First-principles data

With r2SCAN+rVV10, we obtain for amorphous B₀.₅₃Mg₀.₄₇O₀.₅₇N₀.₄₆ (remark: a learned potential made the glass) an optical relative permittivity ε_opt of 3.06 and a static dielectric constant of 8.44.
Calculations on amorphous In₂O₃-Ga₂O₃-SnO₂-ZnO (28.3 mol% SnO₂, 18.1 mol% Ga₂O₃ and 14.2 mol% ZnO, balance In₂O₃) with r2SCAN+rVV10 (remark: a learned potential made the glass) yield an optical relative permittivity ε_opt of 4.28 and a static dielectric constant of 17.1.
With r2SCAN+rVV10, we obtain for amorphous ZnO-SnO₂-Al₂O₃ (33.2 mol% SnO₂ and 3.6 mol% Al₂O₃, balance ZnO) (remark: a learned potential made the glass) an optical relative permittivity ε_opt of 4.14 and a static dielectric constant of 13.9.
Calculations on amorphous Hf₀.₅₆Zr₀.₃₂Al₀.₁₂O₁.₆₄N₀.₂ with r2SCAN+rVV10 (remark: a learned potential made the glass) yield an optical relative permittivity ε_opt of 4.64 and a static dielectric constant of 20.5.
With r2SCAN+rVV10, we obtain for amorphous TiO₂-HfO₂-ZrO₂-Nb₂O₅ (32.8 mol% HfO₂, 20.1 mol% ZrO₂ and 5.8 mol% Nb₂O₅, balance TiO₂) (remark: a learned potential made the glass) an optical relative permittivity ε_opt of 4.92 and a static dielectric constant of 24.2.
With r2SCAN+rVV10, we obtain for amorphous Si₀.₉₄Ca₀.₀₆O₀.₇₄N₀.₈ (remark: a learned potential made the glass) an optical relative permittivity ε_opt of 3.24 and a static dielectric constant of 6.99.
Calculations on amorphous ZnO-SnO₂-MgO (39 mol% SnO₂ and 21 mol% MgO, balance ZnO) with r2SCAN+rVV10 (remark: a learned potential made the glass) yield an optical relative permittivity ε_opt of 3.97 and a static dielectric constant of 13.4.
With r2SCAN+rVV10, we obtain for amorphous Zr₀.₆₆Hf₀.₃₄O₂ (remark: a learned potential made the glass) an optical relative permittivity ε_opt of 4.68 and a static dielectric constant of 23.6.
With r2SCAN+rVV10, we obtain for amorphous Zr₀.₆₇Si₀.₃₃O₁.₄₁N₀.₄ (remark: a learned potential made the glass) an optical relative permittivity ε_opt of 4.43 and a static dielectric constant of 16.8.
With r2SCAN+rVV10, we obtain for amorphous Se₅₂Ge₃₁Te₁₇ (remark: a learned potential made the glass) an optical relative permittivity ε_opt of 7.49 and a static dielectric constant of 10.8.
Calculations on amorphous SiO₂-GeO₂ (36 mol% GeO₂, balance SiO₂) with r2SCAN+rVV10 (remark: a learned potential made the glass) yield an optical relative permittivity ε_opt of 2.31 and a static dielectric constant of 4.40.
With r2SCAN+rVV10, we obtain for amorphous La55Al40Ta5 oxide (remark: a learned potential made the glass) an optical relative permittivity ε_opt of 3.70 and a static dielectric constant of 19.8.
Calculations on amorphous TiO₂-Ta₂O₅ (28.2 mol% Ta₂O₅, balance TiO₂) with r2SCAN+rVV10 (remark: a learned potential made the glass) yield an optical relative permittivity ε_opt of 4.99 and a static dielectric constant of 25.8.
With r2SCAN+rVV10, we obtain for amorphous ZnO-WO₃-GeO₂ (19 mol% WO₃ and 12 mol% GeO₂, balance ZnO) (remark: a learned potential made the glass) an optical relative permittivity ε_opt of 3.79 and a static dielectric constant of 12.5.
Calculations on amorphous Ge25S75 with r2SCAN+rVV10 (remark: a learned potential made the glass) yield an optical relative permittivity ε_opt of 4.36 and a static dielectric constant of 5.64.
With r2SCAN+rVV10, we obtain for amorphous Al₂O₃-TiO₂-Sc₂O₃ (43.4 mol% Al₂O₃ and 11.6 mol% Sc₂O₃, balance TiO₂) (remark: a learned potential made the glass) an optical relative permittivity ε_opt of 3.78 and a static dielectric constant of 15.1.
Calculations on amorphous Se₄₅Ge₂₆Te₂₂Ag₇ with r2SCAN+rVV10 (remark: a learned potential made the glass) yield an optical relative permittivity ε_opt of 10.6 and a static dielectric constant of 17.5.
With r2SCAN+rVV10, we obtain for amorphous Se₈₃Sb₁₀Ge₇ (remark: a learned potential made the glass) an optical relative permittivity ε_opt of 8.16 and a static dielectric constant of 13.0.
Calculations on amorphous SiO₂-B₂O₃ (29 mol% B₂O₃, balance SiO₂) with r2SCAN+rVV10 (remark: a learned potential made the glass) yield an optical relative permittivity ε_opt of 2.15 and a static dielectric constant of 3.66.
With r2SCAN+rVV10, we obtain for amorphous Te₆₆Si₃₄ (remark: a learned potential made the glass) an optical relative permittivity ε_opt of 8.97 and a static dielectric constant of 12.3.
With r2SCAN+rVV10, we obtain for amorphous ZrO₂-TiO₂-Nb₂O₅ (42 mol% TiO₂ and 10.5 mol% Nb₂O₅, balance ZrO₂) (remark: a learned potential made the glass) an optical relative permittivity ε_opt of 5.07 and a static dielectric constant of 26.4.
With r2SCAN+rVV10, we obtain for amorphous Se₆₂Ge₂₈S₁₀ (remark: a learned potential made the glass) an optical relative permittivity ε_opt of 5.80 and a static dielectric constant of 7.68.
Calculations on amorphous Ti83Pb17 oxide with r2SCAN+rVV10 (remark: a learned potential made the glass) yield an optical relative permittivity ε_opt of 5.42 and a static dielectric constant of 31.0.
Calculations on amorphous Hf₀.₇₉Zr₀.₂₁O₁.₈N₀.₁₄ with r2SCAN+rVV10 (remark: a learned potential made the glass) yield an optical relative permittivity ε_opt of 4.71 and a static dielectric constant of 22.7.
Calculations on amorphous ZrO₂-TiO₂-HfO₂-Al₂O₃ (32.3 mol% TiO₂, 24.7 mol% HfO₂ and 7.5 mol% Al₂O₃, balance ZrO₂) with r2SCAN+rVV10 (remark: a learned potential made the glass) yield an optical relative permittivity ε_opt of 4.55 and a static dielectric constant of 20.3.
Calculations on amorphous SiO₂-Al₂O₃-P₂O₅ (20.1 mol% Al₂O₃ and 9.7 mol% P₂O₅, balance SiO₂) with r2SCAN+rVV10 (remark: a learned potential made the glass) yield an optical relative permittivity ε_opt of 2.23 and a static dielectric constant of 4.39.
Calculations on amorphous ZrO₂-Ta₂O₅-Nb₂O₅ (18.7 mol% Ta₂O₅ and 14.7 mol% Nb₂O₅, balance ZrO₂) with r2SCAN+rVV10 (remark: a learned potential made the glass) yield an optical relative permittivity ε_opt of 4.58 and a static dielectric constant of 21.8.
With r2SCAN+rVV10, we obtain for amorphous HfO₂-Al₂O₃-ZrO₂ (19 mol% Al₂O₃ and 19 mol% ZrO₂, balance HfO₂) (remark: a learned potential made the glass) an optical relative permittivity ε_opt of 3.99 and a static dielectric constant of 16.5.
With r2SCAN+rVV10, we obtain for amorphous TiO₂-Al₂O₃-HfO₂ (23.5 mol% HfO₂ and 17.6 mol% Al₂O₃, balance TiO₂) (remark: a learned potential made the glass) an optical relative permittivity ε_opt of 4.53 and a static dielectric constant of 21.9.
Calculations on amorphous In₂O₃-ZnO-ZrO₂ (34.2 mol% ZrO₂ and 31.6 mol% In₂O₃, balance ZnO) with r2SCAN+rVV10 (remark: a learned potential made the glass) yield an optical relative permittivity ε_opt of 4.40 and a static dielectric constant of 17.9.
With r2SCAN+rVV10, we obtain for amorphous Nb₂O₅/PbO-doped TiO₂ (7.5 mol% Nb₂O₅ and 6.5 mol% PbO) (remark: a learned potential made the glass) an optical relative permittivity ε_opt of 5.57 and a static dielectric constant of 33.3.
Calculations on amorphous Al₀.₅₈La₀.₄₂O₀.₆₄N₀.₅₇ with r2SCAN+rVV10 (remark: a learned potential made the glass) yield an optical relative permittivity ε_opt of 4.52 and a static dielectric constant of 19.0.